crystal & symmetry & theory & remark & electron effective mass [m_e] \\
\hline
NaRbBi$_{2}$S$_{4}$ & No. 5 & optB86b-vdW & - & 0.46 \\
BeZnTeSe & No. 9 & r2SCAN & doubtful & 0.28 \\
Sr$_{3}$GaPO$_{3}$ & No. 194 & r2SCAN+D4 & - & 0.24 \\
Cd4BeTe5 & Imm2 & r2SCAN & - & 0.12 \\